Crystal & Space group & Method & Result \\
\hline
YSc2N & R-3m & r2SCAN meta-GGA & Fermi-level DOS projected onto Y 4d orbitals (per eV per Y atom) 0.90; Fermi-level DOS projected onto Sc 3d orbitals (per eV per Sc atom) 0.91; Fermi-level DOS projected onto N 2p orbitals (per eV per N atom) 0.035 \\
Zr8MnGa2 & Immm & r2SCAN meta-GGA & Fermi-level DOS projected onto Zr 4d orbitals (per eV per Zr atom) 0.73; Fermi-level DOS projected onto Mn 3d orbitals (per eV per Mn atom) 0.65; Fermi-level DOS projected onto Ga 4s orbitals (per eV per Ga atom) 0.022; Fermi-level DOS projected onto Ga 4p orbitals (per eV per Ga atom) 0.22 \\